DFT results

1. ZrSe3 [P2_1/m, no. 11]: GFN1-xTB (tight binding) (remark: doubtful: the gap is so narrow that the bands may be crossed or inverted) computed smallest valence-to-conduction band gap at the same k-point 0.460 eV
2. alpha-SnS [Pnma, no. 62]: HSE06@PBE (remark: doubtful) computed smallest valence-to-conduction band gap at the same k-point 1.515 eV; vs lab value: smallest direct gap = 1.3 eV (orthorhombic, bulk)
3. HfTi2O6 [C222, no. 21], under 2 GPa pressure: LDA computed smallest valence-to-conduction band gap at the same k-point 3.829 eV
4. Cd3S3O10 [P2_1, no. 4], same cell size and shape as Cd3Se3O10: HSE06@PBE computed smallest valence-to-conduction band gap at the same k-point 4.607 eV